When an In atom (bonded to 6 O; to 5 O without the defect; 3.97 Å from the defect) at an O vacancy (charge +2; the missing O was bonded to 3 In; nearest metals In at 2.4 Å, In at 2.6 Å, In at 2.9 Å, Zn at 3.1 Å and In at 4.0 Å) in low-density amorphous InGaZnO4 (4.75 g/cm³) is calculated with LAK on r²SCAN geometries (remark: such values missed their lab check, which had only other elements; a learned potential made the glass), the ¹¹⁵In nuclear quadrupole coupling constant (C_Q) is -183 MHz.